{"formula": "tetragonal cesium rubidium lithium telluride CsRbLi2Te2", "sg": "#99", "xc": "rev-vdW-DF2", "cell volume per atom [Å^3/atom]": 33.4}
{"formula": "orthorhombic scandium vanadium nitride ScV2N3", "sg": "#71", "xc": "DFT-PBEsol", "heat of formation [eV/atom]": -1.44}
{"formula": "tetragonal lutetium silver fluoride LuAgF4", "sg": "#123", "xc": "WC", "cell volume per atom [Å^3/atom]": 13.7}
{"formula": "B20 nickel monosilicide", "sg": "#198", "case": "+2.4% [001] uniaxial strain", "xc": "DFT-PBEsol", "DOS near E_F (about ±0.2 eV) [states/eV per atom]": 0.322, "strain-induced change in total energy [meV/atom]": 1.957, "uniaxial stress (+ tensile, − compressive) [GPa]": 1.768}
{"formula": "hexagonal scandium lithium indium silicide Sc3LiIn3Si2", "sg": "#189", "xc": "r2SCAN+D3(BJ)-ATM+SOC", "heat of formation [eV/atom]": -0.51}
{"formula": "trigonal sodium barium oxide Na2BaO2", "sg": "#164", "xc": "hybrid DFT (HSE06)", "calculated minimum direct band gap [eV]": 4.377}
{"formula": "orthorhombic TaWAl intermetallic", "sg": "#42", "xc": "MACE-MPA-0 (machine-learned potential)", "VRH shear modulus G [GPa]": 77.52, "VRH Young's modulus [GPa]": 204.8, "ν (Hill average)": 0.321, "longitudinal wave velocity of the polycrystalline aggregate [km/s]": 4.686, "transverse elastic wave velocity in the polycrystal [km/s]": 2.406, "Debye temperature from elastic constants [K]": 317.1}
{"formula": "orthorhombic ordered Sn0.1Si0.4Ge0.5", "sg": "#44", "xc": "HISS", "remark": "doubtful", "effective mass of electrons [m₀]": 0.25}
{"formula": "AgCdGaSe3", "sg": "Cm", "xc": "r2SCAN+D3(BJ)-ATM", "remark": "doubtful", "hole effective mass m_h* harmonically averaged over directions [m₀]": 0.802}
{"formula": "InGa5P3Bi3", "sg": "P3m1", "xc": "DFT (r2SCAN)", "cell volume per atom [Å^3/atom]": 26.7}
{"formula": "monoclinic Cu2ZnSnSe3S", "sg": "#8", "xc": "DFT (r2SCAN)", "mass density [g cm⁻³]": 5.417, "average nearest-neighbor distance [Å]": 2.362, "lattice constant a [Å]": 7.919, "cell length b [Å]": 7.964, "unit-cell edge length c [Å]": 6.886, "angle between the a and c axes of the conventional cell [degrees]": 125.0}
{"formula": "hexagonal Cu6InSn intermetallic", "sg": "#187", "xc": "hybrid DFT (HSE06)", "heat of formation [eV/atom]": -0.06}
{"formula": "tetragonal Rh3Mg2In intermetallic", "sg": "#123", "xc": "HSE12s", "calculated band-gap energy [eV]": 0.00}
{"formula": "Sn5STe4", "sg": "C2/m", "xc": "DFT-PBEsol", "heat of formation [eV/atom]": -0.31}
{"formula": "tetragonal barium strontium aluminum oxide BaSr2AlO", "sg": "#123", "xc": "DFT (r2SCAN)", "heat of formation [eV/atom]": -1.23}
{"formula": "orthorhombic InAl3P2As2", "sg": "#35", "xc": "DFT (r2SCAN)", "cell volume per atom [Å^3/atom]": 22.9}